First-principles data

crystal & case & theory & remark & thermochemical threshold energy at 0 K [eV] \\
\hline
gas-phase ion-pair formation e⁻ + CH3CO → CH2=C=O⁺ + H⁻ + e⁻ & parent molecule: acetyl radical & PBE0-D3(BJ)//ωB97X-D3(BJ) & not checked against measurements & 10.73 \\
the gas-phase dissociative ionization e⁻ + Cd(OH) → Cd + OH⁺ + 2 e⁻ & - & PBE0-D3(BJ)//ωB97X-D3(BJ) & not checked against measurements & 14.31 \\
formation of the OsBr3⁺/Br⁻ ion pair in electron collisions with free OsBr4 molecules & - & PBE0-D3(BJ)//ωB97X-D3(BJ) & not checked against measurements; a ground state's spin is unsure & 7.75 \\
gas-phase dissociative electron attachment e⁻ + Zn(OSiMe3) → Zn + OSiMe3⁻ & - & CCSD(T)//ωB97X-D3(BJ) & not checked against measurements & -0.83 \\
formation of the B(AsH3)⁺/H⁻ ion pair in electron collisions with free BH(AsH3) molecules & - & B2GP-PLYP-D3(BJ)//ωB97X-D3(BJ) & not checked against measurements; a ground state's spin is unsure; a species has a lower, rearranged form; the neutral has a lower form & 9.82 \\
the gas-phase dissociative ionization e⁻ + AlMe2(NH3) → AlMe2⁺ + NH3 + 2 e⁻ & - & PBE0-D3(BJ)//ωB97X-D3(BJ) & not checked against measurements & 7.06 \\
dissociative ionization of gas-phase MoCl2(NH2) by electron impact to give MoCl(NH2)⁺ + Cl + 2e⁻ & - & r2SCAN-D4//ωB97X-D3(BJ) & not checked against measurements & 11.84 \\
gas-phase dissociative ionization e⁻ + SH(NEt2) → S(NEt2) + H⁺ + 2 e⁻ & - & ωB97M-V//ωB97X-D3(BJ) & not checked against measurements & 16.35 \\
H⁻ + CH3CFCH channel in DEA to gaseous CH3CF=CH2 & parent molecule: 2-fluoropropene & PBE0-D3(BJ)//ωB97X-D3(BJ) & not checked against measurements & 4.18 \\
the gas-phase dissociative electron attachment e⁻ + OsOF3 → OsF3⁻ + O & - & ωB97M-V//ωB97X-D3(BJ) & not checked against measurements & 2.49 \\
formation of the WCl⁺/H⁻ ion pair in electron collisions with free WHCl molecules & - & CCSD(T)//ωB97X-D3(BJ) & not checked against measurements & 10.15 \\
CO-loss channel in gas-phase electron ionization of GaH3(CO) yielding 2 electrons and GaH3⁺ as loosely associated fragments & - & r2SCAN-D4//ωB97X-D3(BJ) & not checked against measurements & 10.56 \\